Si(001)/SiO2 interface, Si dangling bond (backed by three Si, a centre of the Pb family) near the interface, 0.9 Å into the Si from interface 1, total charge 0, reaction: Si-H + H2O → Si-OH + H2 | RPBE (remark: one path at one site in one model; not checked against measurements) | E(TS) w.r.t. isolated passivated site (q = 0) + gas-phase H2O 1.98 eV | energy of the final state with respect to the neutral passivated site alone and a free H2O molecule 0.09 eV